Calculated properties

a-InGaZnO4 at a low density of 4.75 g/cm³, In atom (neighbours O at 2.07, 2.09, 2.15, 2.16 and 2.25 Å; nearest metal Ga at 2.98 Å; 2.73 Å from the defect) at an O vacancy holding two H (charge +1; as two H on metals; the missing O was bonded to 1 In and 3 Zn; nearest metals Zn at 1.8 Å, In at 2.0 Å, Zn at 2.1 Å, Zn at 3.0 Å and Zn at 3.1 Å) / HSE06 on r2SCAN geometries (remark: a learned potential made the glass; the structure isn't a minimum in HSE06; this form is never the stable one in HSE06) / s-orbital spin population in the atom's PAW sphere: -0.002 electrons / spin-up minus spin-down p occupancy of the atom's PAW sphere: -0.001 electrons / d-orbital spin population in the atom's PAW sphere: 0.001 electrons